First-principles data

compound & case & functional & remark & result \\
\hline
exchange equilibrium [SnF5(OH)]^2- + HF <=> [SnF6]^2- + H2O in aqueous medium & - & PBE0-D3(BJ)/SMD//B3LYP-D4 with 12 explicit outer waters & not checked against measurements, and ωB97M-V/SMD's mean absolute error on binding constants is 1.8 log units & base-10 logarithm of the equilibrium constant at 25 °C 1.9 \\
the reaction Ir(CH2CCH2)(CO)3* → Ir(CO)3* + CH2CCH2* on Ir(211) & - & optB88-vdW//rev-vdW-DF2 & this method puts whole depositions too far uphill & reaction energy with each species adsorbed separately -1.14 eV \\
amorphous SiO2 (densified) & one CH4 molecule, closest guest–host pair H···O at 1.99 Å, in one cell's bottleneck, bounded by a ring of 7 Si plus 7 O and centred 1.84 Å from the nearest atom of the glass without the guest & r2SCAN+rVV10 & the glass is a bond-switching model & site-to-site jump distance across the barrier 5.0 Å; max. net displacement of a matrix atom in the diffusion jump 0.4 Å; ΔE‡ for that one hop from the shallower to the deeper site (coarser settings) 2.25 eV; ΔE‡ for that one hop from the deeper to the shallower site (coarser settings) 2.88 eV \\
O-vacancy defect near the interface between Al2O3 and GaN(0001) & depth 1.1 Å in a-Al2O3 from interface 2 with the N face (000-1) of GaN, site with 3 Al neighbours & TASK & one site in one model; the glass itself may hold the carrier; the defect moves or rebonds away from this site; the same calculation in HSE06 missed its lab check & thermodynamic charge transition level ε(+1/0) referenced to the GaN valence band maximum 0.64 eV \\